At the r²SCAN level, chalcopyrite BeGeN₂ (+2.4% biaxial strain in the (001) plane) shows a cell volume per atom of 9.5 A^3/atom.